{"compound": "CaF6Ge(01-12) surface", "space_group": "R-3", "system": "terminated by F over 2 F, from the bulk band edges", "method": "r2SCAN meta-GGA", "E_vac − E_CBM [eV]": 2.90}
{"compound": "B2Co2La3N3(101) surface", "space_group": "I4/mmm", "system": "terminated by Co over B", "method": "r2SCAN meta-GGA", "work function [eV]": 3.22}
{"compound": "AlFe2Mn", "space_group": "I4mm", "system": "dilute Ba dopant", "method": "r2SCAN meta-GGA", "remark": "it replaces Al; with a chemical potential of -0.63 eV for the replaced atom", "E_sol relative to the pure solute element [eV]": 5.21}
{"compound": "KNb3O8 (potassium triniobate)", "space_group": "Cmcm", "system": "vacancy on the Nb sublattice (VNb), crystallographic site 4c, frac. coords. [0, 0.76, 0.25]", "method": "r2SCAN with HSE06 band edges", "no. of unpaired electrons for defect charge +3": 2, "no. of unpaired electrons for defect charge +2": 1, "no. of unpaired electrons for defect charge +1": 0.00, "no. of unpaired electrons for defect charge 0": 1, "no. of unpaired electrons for defect charge -1": 2, "no. of unpaired electrons for defect charge -2": 1}
{"compound": "ordered Ga0.5Al0.5N", "space_group": "P3m1", "system": "native N interstitial (N_i)", "method": "HSE06 hybrid DFT", "transition level ε(2+/+) measured from the VBM [eV]": 0.21, "transition level ε(2+/+) measured down from the CBM [eV]": 4.00, "transition level ε(+/0) measured from the VBM [eV]": 2.04, "donor ionization energy (+/0) [eV]": 2.18, "acceptor ionization energy (0/-) [eV]": 2.48, "transition level ε(0/-) measured down from the CBM [eV]": 1.73}
{"compound": "Br2FGd", "space_group": "P6_3/mmc", "method": "r2SCAN+rVV10", "mean atomic volume [Å³/atom]": 24.3}
{"compound": "InNb5Ta4(100) surface", "space_group": "P4/mmm", "system": "terminated by 5 Nb over Ta4In", "method": "r2SCAN meta-GGA", "work function [eV]": 3.77}
{"compound": "BaHf2O5", "space_group": "C2/m", "system": "La-for-Ba substitution (LaBa), 4i site at (0.15, 0, 0.5)", "method": "r2SCAN with HSE06 band edges", "remark": "further charges may be stable", "no. of unpaired electrons for defect charge +1": 0.00, "no. of unpaired electrons for defect charge 0": 1}
{"compound": "KPuS3Sn", "space_group": "P2_1/m", "method": "r2SCAN+rVV10", "absolute value of the spin moment μS at the Pu site (SOC included) [μB]": 4.52, "total spin moment M_spin with spin–orbit coupling (SOC) [μB per formula unit]": 4.84}
{"compound": "α-quartz silicon dioxide", "system": "B–Li complex (B_Si–Li_i)", "method": "HSE06 hybrid DFT", "total magnetization for charge state q = +1 [μB]": 1, "total magnetization for charge state q = 0 [μB]": 0}
{"compound": "BPt4(0001) surface", "space_group": "R-3m", "system": "terminated by 2 Pt over B", "method": "r2SCAN meta-GGA", "azimuthally averaged tensile surface stress [N/m]": 5.3}
{"compound": "CaGe4O9", "space_group": "C2", "system": "interstitial H (H_i)", "method": "DD-RSH-CAM", "transition level ε(+/-) measured from the VBM [eV]": 5.90, "transition level ε(+/-) measured down from the CBM [eV]": 1.24}
{"compound": "SnTe (tin monotelluride)", "space_group": "Pnma", "system": "Sb-for-Sn substitution (SbSn), optimal growth conditions for forming the defect", "method": "r2SCAN+rVV10 with HSE06 band edges", "midgap formation energy [eV]": 0.35}
{"compound": "rutile titania", "system": "F–Nb complex (FO–NbTi)", "method": "HSE06 hybrid DFT", "remark": "sensitive to the host's soft mode; shallow levels aren't counted", "q_max (most positive stable charge) [e]": 2, "min. stable charge state [e]": 0}
{"compound": "AgAlMg2Se4", "space_group": "I-42m", "system": "migration of the Ag interstitial, ion charge: 1, path: the easiest that leads in all three directions", "method": "r2SCAN+rVV10 on a learned potential's paths", "activation energy for migration in all three dimensions [eV]": 0.62}
{"compound": "Co2Ir3(01-12) surface", "space_group": "R-3m", "system": "terminated by half a plane of Ir over Co, Ir and Ir", "method": "r2SCAN meta-GGA", "azimuthally averaged tensile surface stress [N/m]": 2.3}